DFT results

r2SCAN+U predicts that KTiF₄ (#62) has a magnetic moment per atom of 0.0 μ_B/atom.
r2SCAN+U predicts that Cu₂VO₃ (#1) has a magnetic moment per atom of 0.2 μ_B/atom.
DFT (r2SCAN) predicts that ScZr₃N₅ (#2) has a magnetic moment per atom of 0.0 μ_B/atom.
DFT (r2SCAN) predicts that SrZnTe2 (I4/mcm) has a magnetic moment per atom of 0.0 μ_B/atom.
DFT (r2SCAN) gives AlN (#223) a magnetic moment per atom of 0.0 μ_B/atom.
r2SCAN+U+rVV10 gives Co₂HfSnO₆ (#7) a magnetic moment per atom of 0.0 μ_B/atom.
DFT (r2SCAN) gives CoGaGe₂ (#13) a magnetic moment per atom of 0.0 μ_B/atom.
r2SCAN+rVV10 gives Mo₂S₅ (#8) a magnetic moment per atom of 0.0 μ_B/atom.
r2SCAN+U predicts that NbWO₄ (#13) has a magnetic moment per atom of 0.0 μ_B/atom.
r2SCAN+U gives Ru₂VO₆ (#14) (remark: the magnetic order is undecided) a magnetic moment per atom of 0.1 μ_B/atom.
HSE06+D3 predicts that CoCrF₇ (#12) has a magnetic moment per atom of 0.0 μ_B/atom.
DFT (r2SCAN) predicts that BaIn₂Se₄ (#66) has a magnetic moment per atom of 0.0 μ_B/atom.
DFT (r2SCAN) gives Rh₂VIn (#225) a magnetic moment per atom of 0.0 μ_B/atom.
r2SCAN+rVV10 predicts that CuTaWO7 (P21/c) has a magnetic moment per atom of 0.0 μ_B/atom.
r2SCAN+U gives CuCoScF7 (C2221) a magnetic moment per atom of 0.0 μ_B/atom.
r2SCAN+rVV10 gives MnZn₂Ga₂P₄ (#17) a magnetic moment per atom of 0.0 μ_B/atom.